r2SCAN ΔSCF on r2SCAN+rVV10 geometries run on α-cristobalite SiO2(101) slab with single (Q3) silanols at a coverage of 4.9 nm⁻², Se atom (in C3H9ClSbSeSi; bonded to Si and Sb; accepting an H bond from O) of the adsorbed product of the step O-SbCl2* + Se(SiMe3)2 → O-SbCl(Se(SiMe3))* + SiMe3Cl (earlier: SbCl3 binds at O-H and loses Cl as HCl), coverage 0.61 per nm² (remark: not checked against measurements; the product may have lower forms; less sure, as electrons probably drifted into a level that the hole pulls down) finished: core-level Se 3d5/2 binding-energy shift (relative to Se bonded to 2 Si in gaseous Se(SiMe3)2) = 0.02 eV, final-state (screening) part of the Se 3d5/2 shift (relative to Se bonded to 2 Si in gaseous Se(SiMe3)2) = -0.92 eV